Q: What does SevenNet-0 (machine-learned potential) give for Fe-site Cu (Cu_Fe) in KFeAs (space group P4/nmm, no. 129) (site fraction 1/8)?
A: The substitution energy E_sub is -0.66 eV.

Task: estimate the PBEsol result for Y2Sc2Ge2N (space group I4/mmm).
Answer: DOS within ~0.2 eV of E_F 0.791 states/eV per atom, Hill-averaged shear modulus G_H 66.53 GPa, E_VRH 163.6 GPa, elastic tensor component C11 216.0 GPa, elastic tensor component C12 53.16 GPa and elastic tensor component C13 44.39 GPa

Q: What does HSE12s give for La5AgZn4 (space group P4/mmm, no. 123)?
A: The DOS within ~0.2 eV of E_F is 0.892 states/eV per atom.

Task: estimate the BEEF-vdW result for a neutral Mn-on-Sb antisite in Mn2CoSb (space group F-43m) (32-atom cell) (remark: doubtful).
Answer: DOS within ~0.4 eV of E_F 0.771 states/eV per atom, spin polarisation near the Fermi level 36.91 %, net μ_spin per cell 34 μ_B and largest local magnetic moment (spin contribution) 3.308 μ_B

Task: estimate the r2SCAN result for the (100) surface plane of CsTl4I5 (space group Immm, no. 71) (9.9 Å thin film).
Answer: VBM depth below vacuum 5.39 eV

Q: What does r2SCAN give for the (100) surface plane of CsNa2CuS2 (space group I4/mmm, no. 139) (7.4 Å thin film) (remark: doubtful: it includes the strain energy of another functional's geometry)?
A: The specific surface energy is 0.41 J m-2.

Q: What does HSE06 give for Zr-site Sb (Sb_Zr) in dizirconium silicide (Zr2Si) (space group I4/mcm, no. 140) (site fraction 1/16)?
A: The DOS within ~0.4 eV of E_F is 0.371 states/eV per atom.

Task: estimate the r2SCAN result for Ga-site Sn (Sn_Ga) in Ca2Cu3Ga2 (space group C2/m, no. 12) (site fraction 1/8).
Answer: substitution energy E_sub 0.15 eV

Task: estimate the r²SCAN+SOC result for the (001) surface plane of Ti3Nb2C4 (space group C2/m, no. 12) (6.5 Å thin film) (remark: doubtful: it includes the strain energy of another functional's geometry).
Answer: specific surface energy 2.54 J m-2

Q: What does TASK give for a neutral Ar interstitial in Sr2Rh4AgSn3 (space group P-4m2) (30-atom cell)?
A: The DOS within ~0.4 eV of E_F is 0.412 states/eV per atom.

Task: estimate the PBEsol result for a neutral Co-on-Ti antisite (11-fold site) in Ti6CoS2 (space group P31m) (27-atom cell, from the pure elements).
Answer: defect formation energy 1.48 eV

Task: estimate the HISS result for the (100) surface plane of red lead (Pb3O4) (space group Pbam, no. 55) (10.2 Å thin film).
Answer: calculated direct band gap 3.105 eV